DFT results

GGA-PBE predicts that LaIrGe3 in I4mm, no. 107 has a formation enthalpy of -0.72 eV atom⁻¹. r²SCAN predicts that Na3PN2O6 in Imm2, no. 44 has a formation enthalpy of -1.26 eV atom⁻¹. GGA-PBE predicts that Hf3Ti3O in Cm has a formation enthalpy of -0.78 eV atom⁻¹. PET-OMat-S (machine-learned potential) predicts that chalcopyrite cadmium germanium arsenide in I-42d, no. 122 has a formation enthalpy of -0.08 eV atom⁻¹. In experiments on it, the formation enthalpy is -64.8 kJ/mol. PET-OMAD-S (machine-learned potential) predicts that In2Ga3As4Sb in R3m, no. 160 has a formation enthalpy of -0.21 eV atom⁻¹. PET-MAD-S 1.6 (machine-learned potential) gives GaAlP2 in Pmc21 a formation enthalpy of -0.62 eV atom⁻¹. LDA gives TaWCN in Pmm2 (remark: doubtful: it includes the strain energy of another functional's geometry) a formation enthalpy of -0.77 eV atom⁻¹. GGA-PBE gives Y2Sc2Si3 in P-6m2 (remark: doubtful: it includes the strain energy of another functional's geometry) a formation enthalpy of -0.40 eV atom⁻¹. optB86b-vdW predicts that Ru2PtNi in Pmmm, no. 47 (remark: doubtful: it includes the strain energy of another functional's geometry) has a formation enthalpy of 0.11 eV atom⁻¹. GGA-PBE gives c-boron phosphide (remark: doubtful: it includes the strain energy of another functional's geometry) a formation enthalpy of -0.43 eV atom⁻¹. Experiment gives it a formation enthalpy of -27.6 kcal/mol (cubic, 298 K). r²SCAN gives ZrSiC2 in R3m, no. 160 a formation enthalpy of -0.11 eV atom⁻¹. r²SCAN gives Ba2SrCaTi4O12 in I4/mmm, no. 139 (remark: doubtful: it includes the strain energy of another functional's geometry) a formation enthalpy of -3.41 eV atom⁻¹. GGA-PBE predicts that NbW2SiGe5 in Cm, no. 8 (remark: doubtful: it includes the strain energy of another functional's geometry) has a formation enthalpy of -0.02 eV atom⁻¹. PET-OMAD-S+D3(BJ) (machine-learned potential) gives Ga2AlPAs2 in P3m1, no. 156 a formation enthalpy of -0.33 eV atom⁻¹. LDA predicts that Mg6GaAl3O12 in Cm, no. 8 (remark: doubtful: it includes the strain energy of another functional's geometry) has a formation enthalpy of -2.99 eV atom⁻¹. PET-OMat-S (machine-learned potential) gives nickel hydride in Fm-3m, no. 225 a formation enthalpy of -0.05 eV atom⁻¹. Experimentally, it has a formation enthalpy of -4.4 kJ/mol, or -0.0228 eV/atom. r²SCAN predicts that a two-dimensional crystal of Pb3Si2C3 in P3m1, no. 156 (1 layer thick) (remark: doubtful: it includes the strain energy of another functional's geometry) has a formation enthalpy of 0.53 eV atom⁻¹. vdW-DF-cx predicts that a two-dimensional crystal of Hf3S5Se in Cm, no. 8 (1 layer thick) (remark: doubtful: it includes the strain energy of another functional's geometry) has a formation enthalpy of -1.64 eV atom⁻¹. PET-MAD-S 1.6 (machine-learned potential) predicts that Pb4TeSe3 in R3m has a formation enthalpy of -0.62 eV atom⁻¹. PET-OMat-S (machine-learned potential) predicts that TaNb2B2 in P4/mbm, no. 127 has a formation enthalpy of -0.65 eV atom⁻¹. GGA-PBE predicts that Ta2TiGe2Si4 in C222 has a formation enthalpy of -0.43 eV atom⁻¹. r²SCAN+rVV10 predicts that anatase titania has a formation enthalpy of -3.38 eV atom⁻¹. Measurements on TiO2 (I41/amd) find a formation enthalpy of -224.6 kcal/mol, or -3.247 eV/atom (anatase, 298 K). GGA-PBE gives Ca3Ag3P2As in P-62m, no. 189 (remark: doubtful: it includes the strain energy of another functional's geometry) a formation enthalpy of -0.78 eV atom⁻¹. PET-MAD-S 1.6 (machine-learned potential) gives Cs2PbSnBr6 in Fm-3m a formation enthalpy of -1.54 eV atom⁻¹. PET-MAD-S 1.6+D3(BJ) (machine-learned potential) predicts that ZrSnS4 in P2/m, no. 10 has a formation enthalpy of -1.21 eV atom⁻¹. PET-OMat-S (machine-learned potential) gives ordered Ni2Ge0.25Si0.75 in Pm, no. 6 a formation enthalpy of -0.48 eV atom⁻¹. MACE-MPA-0 (machine-learned potential) gives In4Sb3N in P-43m a formation enthalpy of 0.05 eV atom⁻¹. RPBE gives Heusler CuAuZn2 in Fm-3m a formation enthalpy of -0.15 eV atom⁻¹. SevenNet-l3i5+D3(BJ) (machine-learned potential) gives WMoS2Se2 in Pm, no. 6 a formation enthalpy of -0.80 eV atom⁻¹. PBEsol+SOC predicts that In2Te5 in I4/m (remark: doubtful: it includes the strain energy of another functional's geometry) has a formation enthalpy of -0.19 eV atom⁻¹. When In2Te5 (phase not stated) is measured, the formation enthalpy is -175.3 kJ/mol, or -0.2596 eV/atom (298.15 K). r²SCAN gives germanium oxide in P6_322, no. 182 a formation enthalpy of -1.70 eV atom⁻¹. Experiment gives GeO2 (phase not stated) a formation enthalpy of -560.8 kJ/mol. r²SCAN+rVV10 gives SrNi2Ge2 in I4/mmm (remark: doubtful: it includes the strain energy of another functional's geometry) a formation enthalpy of -0.55 eV atom⁻¹.